DFT results

| Formula | Space group | Theory | Remark | Energy per atom referenced to form 1 in space group P63mc [meV/atom] |
|---|---|---|---|---|
| zinc-blende ZnS | F-43m | WC | doubtful: the k-mesh, or the interpolation on it, may be too coarse | -1.20 |